[PBEsol on HSE06 geometries] B4 ZnO, defect pair of a vacancy on the Zn sublattice and Sn incorporated on the Zn sublattice, charge +1, spin 1/2, about C1 symmetry, nucleus: Zn with 4 O at 1.93 to 2.01 Å, 2.01 Å from the atom with the most spin: ⁶⁷Zn quadrupolar coupling constant C_Q = 8.59 MHz, Voronoi atomic spin population ρ = 0.017 electrons
[HSE06] monoclinic InGaZnO4 [P2/m, monoclinic], defect pair of a Zn antisite on the Ga site and a Zn antisite on the Ga site, Ga and Zn ordered in rows, charge +1, spin 3/2, about Cs symmetry, nucleus: Zn with 5 O at 1.96 to 2.07 Å, part of the defect, 2.0 Å from the atom with the most spin: ⁶⁷Zn quadrupolar coupling constant C_Q = -24.8 MHz, electric field gradient asymmetry parameter = 0.14, Voronoi atomic spin population ρ = -0.011 electrons, atomic s spin population ρ_s (PAW sphere) = -0.010 electrons, N_p↑ − N_p↓ in the atom's PAW sphere = -0.014 electrons, N_d↑ − N_d↓ in the atom's PAW sphere = 0.012 electrons
[PBEsol on HSE06 geometries] diamond cubic Si [Fd-3m, cubic], defect pair of Zn at a substitutional site and Ge at a substitutional site, charge 0, spin 1, about Cs symmetry, nucleus: Zn with 3 Si at 2.33 to 2.44 Å and 1 Ge at 2.50 Å, part of the defect, 2.5 Å from the atom with the most spin (remark: the ground state is unsure): ⁶⁷Zn quadrupolar coupling constant C_Q = -25.4 MHz, Voronoi atomic spin population ρ = 0.174 electrons
[r2SCAN on HSE06 geometries] bixbyite In2O3 [Ia-3, cubic], defect pair of H at an interstitial site and Zn incorporated on the In sublattice, charge +1, spin 1/2, on the In site with 6 O at a mean 2.19 Å, about C1 symmetry, nucleus: Zn with 4 O at 1.97 to 2.12 Å, part of the defect, 2.61 Å from the atom with the most spin: ⁶⁷Zn quadrupolar coupling constant C_Q = -9.77 MHz, Voronoi atomic spin population ρ = 0.012 electrons
[PBEsol on HSE06 geometries] orthorhombic Si2N2O [Cmc21, orthorhombic], Zn incorporated on the Si sublattice, charge +1, spin 3/2, about C1 symmetry, nucleus: Zn with 1 O at 1.81 Å and 3 N at 1.92 to 1.97 Å, part of the defect, 1.97 Å from the atom with the most spin (remark: not fully relaxed): ⁶⁷Zn quadrupolar coupling constant C_Q = -16.4 MHz, Voronoi atomic spin population ρ = 0.103 electrons